Simulation summary

crystal; symmetry; theory; result
Ga2Ca2Se5; P-3m1; optPBE-vdW; atomic volume 27 Å3/atom
CuAgZn; P3m1; DFT (PBEsol); bulk elastic modulus 125 GPa
CrF4; P2_1/c; vdW-DF2; magnetic moment 0.4 μB per atom
MgK2GeSe2S2; C2; rev-vdW-DF2; ΔEf -1.1 eV atom⁻¹
Cd5SSe3Te; R3m; optB86b-vdW; theoretical energy gap 0.0 eV
VTiGe2Si2; C2; DFT (PBEsol); room-temperature resistivity 16 μΩ-cm
SrSn4Se5; Immm; vdW-DF2; ΔEf -0.8 eV atom⁻¹
AlCuPt2; I4/mmm; DFT-LDA; frequency of the lowest Γ-point optical mode (negative values denote imaginary frequencies) 96.10 cm^-1